Calculated properties

At the DFT-HSE06 level, tetragonal MnPt4Ni4 [I4/mmm, no. 139] shows a magnetization M of 1.0 Bohr magnetons per atom.